Crystal & Space group & Case & Method & Result \\
\hline
monoclinic ordered Al0.5In0.5B4P3Sb2 & Pm, no. 6 & - & rev-vdW-DF2 & median photon energy of the optical transitions 4.572 eV; mixing energy relative to InB4P3Sb2 and AlB4P3Sb2 in the R3m structure -2.355 meV/atom \\
triclinic InZnAgS3 & P1, no. 1 & - & r2SCAN meta-GGA & median photon energy of the optical transitions 5.955 eV \\
monoclinic CaPS3 & C2/m, no. 12 & - & rev-vdW-DF2 & median photon energy of the optical transitions 6.023 eV; mh* (harmonic average over directions) 1.235 m0 \\
Ba3SiS5 & P-43m & - & TASK & median photon energy of the optical transitions 8.225 eV \\
Sb4SiSe4S4 & Imm2 & - & r2SCAN meta-GGA & median photon energy of the optical transitions 3.573 eV; mixing energy relative to Sb4SiSe8 and Sb4SiS8 in the F-43m structure 3.579 meV/atom \\
rhombohedral In6TeO12 & R-3, no. 148 & S_{O} (2-fold site), 8.33% S substitution & TASK & median photon energy of the optical transitions 9.353 eV \\
orthorhombic lithium metathiogermanate (Li2GeS3) & Imm2, no. 44 & - & r2SCAN meta-GGA & median photon energy of the optical transitions 6.955 eV \\
CdHfO3 & R-3 & - & r2SCAN meta-GGA & median photon energy of the optical transitions 8.881 eV \\
cubic ordered MgTe0.25Se0.75 & Pm-3m, no. 221 & - & r2SCAN meta-GGA & median photon energy of the optical transitions 5.891 eV; mixing energy relative to MgSe and MgTe in the Fm-3m structure 47.25 meV/atom \\
CsSr2SbO5 & Immm & - & HSE12 & median photon energy of the optical transitions 11.60 eV \\
ScInW2O8 & P-3m1 & - & DFT (PBEsol) & median photon energy of the optical transitions 6.636 eV \\
Ag3Sc2AlO6 & C2/m & - & r2SCAN meta-GGA & median photon energy of the optical transitions 5.716 eV; mixing energy relative to AgAlO2 and AgScO2 in the R-3m structure 27.75 meV/atom \\
monoclinic ordered NaSbSe1.5S0.5 & Pm, no. 6 & - & HSE06+BSE & median photon energy of the optical transitions 3.202 eV \\
orthorhombic Ag2GeS3 & Cmc2_1, no. 36 & - & DFT (PBEsol) & median photon energy of the optical transitions 4.053 eV \\
monoclinic Al2GaN3 & Cc, no. 9 & - & HLE16 & median photon energy of the optical transitions 9.053 eV \\
monoclinic ordered AgAlS0.5Se1.5 & C2, no. 5 & - & mBJ & median photon energy of the optical transitions 6.670 eV \\
orthorhombic Ag2SiSTe2 & Cmc2_1, no. 36 & - & MN12-SX & median photon energy of the optical transitions 4.973 eV \\
rhombohedral V2Ta2PbO11 & R-3m, no. 166 & - & HSE06 hybrid DFT & median photon energy of the optical transitions 8.010 eV \\
tetragonal VCuAg2Te4 & P-42m, no. 111 & - & BEEF-vdW & median photon energy of the optical transitions 2.700 eV \\
wurtz-stannite CdLi2GeO4 & - & - & optPBE-vdW & median photon energy of the optical transitions 8.604 eV \\
orthorhombic strontium stannate (SrSnO3) & Imma, no. 74 & Ba_{Sr}, 12.5% Ba substitution & DFT (PBEsol) & median photon energy of the optical transitions 8.241 eV \\
BaLaCuS3 & Cmcm & - & TPSSh & median photon energy of the optical transitions 6.507 eV \\
monoclinic ordered Cd0.2Hg0.2Zn0.6Se & Cm, no. 8 & - & HSE06 hybrid DFT & median photon energy of the optical transitions 5.932 eV \\
orthorhombic sodium thioarsenate (Na3AsS4) & Pmn2_1, no. 31 & - & DFT (PBEsol) & median photon energy of the optical transitions 6.239 eV \\
orthorhombic CZGSe (Cu2ZnGeSe4) & Fmm2, no. 42 & - & HSE06 hybrid DFT & median photon energy of the optical transitions 4.811 eV \\
monoclinic ordered GeSe0.25Te0.125S0.625 & Cm, no. 8 & - & DFT (PBEsol) & median photon energy of the optical transitions 1.697 eV; mixing energy relative to Ge4SeTe3 and Ge4SeS3 in the Pm structure 22.09 meV/atom \\
tetragonal VSc2AsO8 & I-4m2, no. 119 & - & TPSS & median photon energy of the optical transitions 6.829 eV \\
Al2TaNbO8 & P2 & - & mBJ & median photon energy of the optical transitions 9.432 eV \\
cubic Mg4SeO3 & Pm-3m, no. 221 & - & HSE06 hybrid DFT & median photon energy of the optical transitions 9.890 eV \\
orthorhombic ordered Rb0.5Cs0.5Au2As & F222, no. 22 & - & DFT (PBEsol) & median photon energy of the optical transitions 1.845 eV \\
monoclinic Bi2SrLi4 & C2/m, no. 12 & - & EV93 & median photon energy of the optical transitions 2.934 eV \\
cubic CuSrBaSb & F-43m, no. 216 & - & r2SCAN meta-GGA & median photon energy of the optical transitions 1.028 eV \\